r2SCAN shifted to the HSE06 gap predicts that Nd2OsO5 [I4/m] has a static index of refraction (electronic only) of 2.33, an electronic dielectric constant of 5.42, an optical constant n at 589 nm of 2.52, a double refraction at long wavelengths of 0.234, an optical anisotropy Δn (589 nm) of 0.594 and an optical absorption edge at 1 μm⁻¹ (direct transitions only) of 1.99 eV.
r2SCAN shifted to the HSE06 gap predicts that CsGdCdO3 [Cmcm] has a static index of refraction (electronic only) of 1.88, an electronic dielectric constant of 3.52, an optical constant n at 589 nm of 1.92, a double refraction at long wavelengths of 0.111, an optical anisotropy Δn (589 nm) of 0.124 and an Abbe number (νd) of 26.
r2SCAN shifted to the HSE06 gap predicts that orthorhombic TbYbS3 [Cmcm] has a static index of refraction (electronic only) of 2.94, an electronic dielectric constant of 8.67, an optical constant n at 589 nm of 1.76, a double refraction at long wavelengths of 0.203, an optical anisotropy Δn (589 nm) of 0.969 and an optical absorption edge at 1 μm⁻¹ (direct transitions only) of 1.70 eV.
r2SCAN shifted to the HSE06 gap+SOC predicts that monoclinic PbCdI2Br2 [C2/m] has a static index of refraction (electronic only) of 2.27, an electronic dielectric constant of 5.16, an optical constant n at 589 nm of 2.42, a double refraction at long wavelengths of 0.135, an optical anisotropy Δn (589 nm) of 0.192 and an Abbe number (νd) of 10.
r2SCAN shifted to the HSE06 gap gives hexagonal Ho3(SeO3)4F [P63mc] a static index of refraction (electronic only) of 1.78, an electronic dielectric constant of 3.16, an optical constant n at 589 nm of 1.80, a double refraction at long wavelengths of 0.006, an optical anisotropy Δn (589 nm) of 0.008 and an Abbe number (νd) of 44.
r2SCAN shifted to the HSE06 gap predicts that monoclinic ZnBeSe2 [Cm] has a static index of refraction (electronic only) of 2.41, an electronic dielectric constant of 5.81, an optical constant n at 589 nm of 2.52, a double refraction at long wavelengths of 0.028, an optical anisotropy Δn (589 nm) of 0.031 and an Abbe number (νd) of 18.
r2SCAN shifted to the HSE06 gap predicts that monoclinic Rb2Na2BaF7 [C2/m] has a static index of refraction (electronic only) of 1.79, an electronic dielectric constant of 3.20, an optical constant n at 589 nm of 1.69, a double refraction at long wavelengths of 0.779, an optical anisotropy Δn (589 nm) of 1.606 and an optical absorption edge at 1 μm⁻¹ (direct transitions only) of 1.39 eV.
r2SCAN+U shifted to the HSE06 gap predicts that SrLaMnFeO6 [Pmma] has a static index of refraction (electronic only) of 2.46, an electronic dielectric constant of 6.05, an optical constant n at 589 nm of 2.71, a double refraction at long wavelengths of 0.094, an optical anisotropy Δn (589 nm) of 0.146 and an optical absorption edge at 1 μm⁻¹ (direct transitions only) of 2.45 eV.
r2SCAN+rVV10 shifted to the HSE06 gap predicts that monoclinic Ba2Np3Se8 [C2/m] has a static index of refraction (electronic only) of 2.42, an electronic dielectric constant of 5.88, an optical constant n at 589 nm of 2.84, a double refraction at long wavelengths of 0.200, an optical anisotropy Δn (589 nm) of 0.478 and an optical absorption edge at 1 μm⁻¹ (direct transitions only) of 1.99 eV.
r2SCAN+rVV10 shifted to the HSE06 gap predicts that tetragonal ordered Sr0.5Ca0.5Se [P4/nmm] has a static index of refraction (electronic only) of 2.21, an electronic dielectric constant of 4.89, an optical constant n at 589 nm of 2.32, a double refraction at long wavelengths of 0.003, an optical anisotropy Δn (589 nm) of 0.004 and an Abbe number (νd) of 15.
r2SCAN shifted to the HSE06 gap gives orthorhombic silver metaniobate [Pbcm] a static index of refraction (electronic only) of 2.36, an electronic dielectric constant of 5.56, an optical constant n at 589 nm of 2.46, a double refraction at long wavelengths of 0.082, an optical anisotropy Δn (589 nm) of 0.104 and an Abbe number (νd) of 16.
r2SCAN+rVV10 shifted to the HSE06 gap gives rhombohedral Na2YGaCl6 [R3] a static index of refraction (electronic only) of 1.77, an electronic dielectric constant of 3.13, an optical constant n at 589 nm of 1.81, a double refraction at long wavelengths of 0.011, an optical anisotropy Δn (589 nm) of 0.010 and an Abbe number (νd) of 26.
r2SCAN shifted to the HSE06 gap+SOC predicts that triclinic C8H26Br6O4S4Te [P-1] has a static index of refraction (electronic only) of 1.93, an electronic dielectric constant of 3.73, an optical constant n at 589 nm of 2.05, a double refraction at long wavelengths of 0.035, an optical anisotropy Δn (589 nm) of 0.042 and an Abbe number (νd) of 7.9.
r2SCAN+rVV10 shifted to the HSE06 gap gives triclinic Rb2HgPuCl6 [P-1] a static index of refraction (electronic only) of 1.94, an electronic dielectric constant of 3.77, an optical constant n at 589 nm of 1.65, a double refraction at long wavelengths of 0.111, an optical anisotropy Δn (589 nm) of 0.253 and an optical absorption edge at 1 μm⁻¹ (direct transitions only) of 1.29 eV.
r2SCAN shifted to the HSE06 gap predicts that tetragonal dilithium hexafluoroiridate (Li2IrF6) [P42/mnm] has a static index of refraction (electronic only) of 1.64, an electronic dielectric constant of 2.69, an optical constant n at 589 nm of 1.78, a double refraction at long wavelengths of 0.057, an optical anisotropy Δn (589 nm) of 0.204 and an optical absorption edge at 1 μm⁻¹ (direct transitions only) of 2.12 eV.
r2SCAN shifted to the HSE06 gap gives 6H-Ba3SmRu2O9 a static index of refraction (electronic only) of 2.40, an electronic dielectric constant of 5.76, an optical constant n at 589 nm of 2.43, a double refraction at long wavelengths of 0.307, an optical anisotropy Δn (589 nm) of 0.663 and an optical absorption edge at 1 μm⁻¹ (direct transitions only) of 1.72 eV.